Computed values

DFT (r2SCAN) gives an atomically thin sheet of WSe2 (tungsten selenide) (under an in-plane biaxial strain of +0.5%) an ionization potential of 5.4 eV.

r²SCAN+rVV10 gives PbSnO2 (lead tin oxide) (space group Cmc21) (under 4.5 GPa) a hole mass (harmonic mean over directions) of 1.151 m_e.